{"formula": "Br2Cs2I4Nb", "sg": "#139", "case": "Fe-on-Nb substitution (Fe_Nb), 1 in 4", "xc": "PBEsol", "N(E) within ~0.4 eV of E_F [states/eV per atom]": 0.510, "spin polarisation near the Fermi level [%]": -51.56, "cell spin magnetic moment [Bohr magnetons]": 3, "highest spin magnetic moment among all atomic sites [Bohr magnetons]": 3.692}